First-principles data

- ferroelectric orthorhombic HfO2, Ta–H complex (Ta(Hf)–H(i)), charge 0, C1 symmetry, local vibrational mode: the 3rd highest of 3: PBEsol at r2SCAN's lattice harm. freq. 1141 cm-1
- α-quartz SiO2(0001) with 9.7 geminal silanols per nm², band of the symmetric Hf-Cl stretch of Cl bonded to Hf (one mode per cell) at the reacting site after the step O-H* + HfCl4 → O-HfCl3* + HCl, 1.4 nm² cell: rev-vdW-DF2 (remark: such values missed their lab check in r2SCAN+rVV10; the product may have lower forms; less sure, as it couples to atoms that were held) harm. freq. 351 cm-1
- 4H-SiC [P63mc], Mg on Si's site next to S on C's site, 4H polytype, charge 0, C3v symmetry, local vibrational mode: the 3rd highest of 3, mostly of atoms other than the defect's Mg, in a phonon gap: DFT-r2SCAN (remark: its lab check passed, but had no case like this) harm. freq. 696 cm-1
- hexagonal La2O3 [P-3m1], Si on La's site next to a vacancy of O, charge +1, at a 4-fold site of O, C1 but nearly Cs symmetry, local vibrational mode: the highest of 3: PBEsol at r2SCAN's lattice (remark: its lab check passed, but had no case like this) harm. freq. 660 cm-1
- diamond-cubic Ge, Ga–F complex (Ga(Ge)–F(i)), at the measured lattice, charge 0, C1 but nearly Cs symmetry, local vibrational mode: the highest of 2, mainly a stretch of Ge-F: DFT-HSE06 harmonic frequency calculated in the 64-atom host supercell with one k-point 554 cm-1
- zinc-blende ZnS [F-43m], P on S's site, charge 0, D2d but nearly Td symmetry, local vibrational mode: the only one, 2-fold degenerate, in a phonon gap: PBEsol at r2SCAN's lattice (remark: its lab check passed, but had no case like this; the cell may be too small; may depend on the cell's size and k-points) harm. freq. 249 cm-1
- clean Rh(111), band of the Rh-C stretch of CH3 bonded to Al and Rh (one mode per cell) at the reacting site before the step Cl* + AlMe2* → AlMe2Cl (earlier: AlMe2Cl monomer dissociates at its bond to Cl), cell area 1.0 nm²: rev-vdW-DF2 (remark: such values missed their lab check in r2SCAN+rVV10) harm. freq. 429 cm-1
- clean Ru(0001), band of the symmetric N-C stretch of CH3 bonded to N (4 modes per cell) at the reacting site after the step Hf(NMe2)4 → Hf(NMe2)3* + NMe2*, cell area 1.0 nm²: rev-vdW-DF2 (remark: such values missed their lab check in r2SCAN+rVV10; the product may have lower forms) intensity-weighted band center in the harmonic approximation 934 cm-1
- clean Ir(111), band of the Ir-Si stretch of Si bonded to three C and Ir (mixed with the skeletal bend at Si bonded to three C and Ir; one mode per cell) at the reacting site before the step SiMe3* → SiMe2* + Me* (earlier: SiMe3(NMe2) dissociates at its bond to NMe2), cell area 1.0 nm²: r2SCAN+rVV10 (remark: such values missed their lab check in r2SCAN+rVV10) harm. freq. 312 cm-1, harmonic wavenumber ν̃ of the deuterated analogue (D instead of H) 285 cm-1
- clean W(110), band of the antisymmetric deformation of CH3 bonded to C (4 modes per cell) at the reacting site after the step Ru(dmbd)(CO)3 → Ru(dmbd)(CO)2* + CO* (dmbd = 2,3-dimethylbutadiene), cell area 1.1 nm²: DFT-PBEsol (remark: such values missed their lab check in r2SCAN+rVV10; the product may have lower forms) intensity-weighted band center in the harmonic approximation 1419 cm-1
- m-ZrO2, N–Si complex (N(O)–Si(Zr)), charge -1, at a 4-fold site of O, C1 symmetry, local vibrational mode: the highest of 3, mainly a stretch of O-Si: HSE06 at r2SCAN's lattice (remark: its lab check passed, but had no case like this) harm. freq. 876 cm-1
- rock-salt MgO, B–Sc complex (B(Mg)–Sc(Mg)), charge +2, Cs symmetry, local vibrational mode: the 3rd highest of 4, mostly of atoms other than the defect's B: RPBE at r2SCAN's lattice (remark: its lab check passed, but had no case like this) harm. freq. 839 cm-1
- Si(001)(2×1)-H, band of the bend of SiH bonded to two Si and Sn (the lower in wavenumber of 2 such; one mode per cell) at the reacting site after the step H* + H* → H2(g) (at neighbouring atoms of two dimers in one row (Si-H and Sn-H)), cell area 2.4 nm²: rev-vdW-DF2 (remark: the product may have lower forms) harm. freq. 555 cm-1
- wurtzite GaN [P63mc], Fe on Ga's site next to Si on Ga's site, charge 0, C1 symmetry, local vibrational mode: the 6th highest of 8, in a phonon gap: DFT-r2SCAN (remark: its lab check passed, but had no case like this) harm. freq. 404 cm-1, harmonic LVM frequency ω with ³⁰Si instead of ²⁸Si as the defect Si atom 398 cm-1
- β-Si3N4(0001) with 6.0 NH2 and 6.0 NH per nm², band of the wag of H bonded to two B (mixed with the twist of BH2 bonded to B and N; wag of BH2 bonded to B and N; one mode per cell) at the reacting site after the step N-H* + B2H6 → N-B2H5* + H2, 1.5 nm² cell: r2SCAN+rVV10 (remark: such values missed their lab check in r2SCAN+rVV10; the product may have lower forms) harm. freq. 1070 cm-1
- amorphous InGaZnO4 with 6.9 OH per nm², band of the Mo-O stretch of O bonded to Ga and Mo (mixed with the Ga-O stretch of O bonded to Ga and Mo; bend of OH bonded to two Zn; one mode per cell) at the reacting site before the step O-H* + O-MoO2Cl* → (O)2MoO2* + HCl (earlier: MoO2Cl2 binds at O-H and loses Cl as HCl), 1.2 nm² cell: r2SCAN+rVV10 (remark: such values missed their lab check in r2SCAN+rVV10; one small patch, and a learned potential made the glass) harm. freq. 841 cm-1, harmonic wavenumber ν̃ of the deuterated analogue (D instead of H) 838 cm-1
- 2×1 reconstruction of clean Si0.75Ge0.25(001), band of the scissor of PH2 bonded to Si (one mode per cell) at the reacting site after the step PH3(g) → PH2* + H* (at the two atoms of one dimer (bare Si and bare Si)), cell area 2.4 nm²: rev-vdW-DF2 (remark: the product may have lower forms) harm. freq. 1045 cm-1
- rhombohedral LaAlO3, N–vacancy complex (N(O)–V(Al)), charge +2, C1 symmetry, local vibrational mode: the 2nd highest of 3 found about its light atoms, an asymmetric O-N-O stretch: HSE06 at r2SCAN's lattice (remark: its lab check passed, but had no case like this) harm. freq. 1334 cm-1
- ordered Hf0.5Zr0.5O2 [Pc, #7], C–Sr complex (C(O)–Sr(Hf)), polar orthorhombic phase, Hf and Zr in alternate (001) planes, charge 0, at a 3-fold site of O, C1 symmetry, local vibrational mode: the only one: RPBE at r2SCAN's lattice (remark: its lab check passed, but had no case like this; the structure may be metastable in r2SCAN) harm. freq. 926 cm-1
- cubic InP [F-43m, #216], N–O complex (N(P)–O(P)), charge +1, Cs symmetry, local vibrational mode: the highest of 6, mainly a stretch of In-N: PBEsol at r2SCAN's lattice (remark: the structure may be metastable in r2SCAN) harmonic frequency calculated in the 64-atom host supercell with one k-point 470 cm-1
- zinc-blende GaAs [F-43m, #216], O–Si complex (O(As)–Si(As)), charge 0, Cs symmetry, local vibrational mode: the 3rd highest of 6: DFT-r2SCAN harm. freq. 392 cm-1, harmonic frequency calculated in the 64-atom host supercell with one k-point 396 cm-1, ω_harm (¹⁶O→¹⁸O at defect O) 372 cm-1
- 2H-AlN, B–Ge complex (B(Al)–Ge(Al)), charge -1, Cs symmetry, local vibrational mode: the only one, mainly a stretch of N-B: RPBE at r2SCAN's lattice harm. freq. 1305 cm-1
- zinc-blende GaP [F-43m, #216], Si–vacancy complex (Si(Ga)–V(Ga)), charge -2, Cs symmetry, local vibrational mode: the 3rd highest of 4: DFT-r2SCAN harm. freq. 433 cm-1, harmonic frequency calculated in the 64-atom host supercell with one k-point 431 cm-1, harmonic LVM frequency ω with ³⁰Si instead of ²⁸Si as the defect Si atom 426 cm-1
- bare Al(111), band of the umbrella of CH3 bonded to Si (2 modes per cell) at the reacting site after the step SiMe3* → SiMe2* + Me* (earlier: SiMe3(NMe2) dissociates at its bond to NMe2), 1.1 nm² cell: DFT-PBEsol (remark: such values missed their lab check in r2SCAN+rVV10; the product may have lower forms) intensity-weighted band center in the harmonic approximation 1180 cm-1
- tungstenite (WS2) [P63/mmc, #194], Mo–H complex (Mo(W)–H(i)), 2H polytype, at the measured lattice, charge +1, Cs symmetry, local vibrational mode: the highest of 5: DFT-PBEsol harm. freq. 1582 cm-1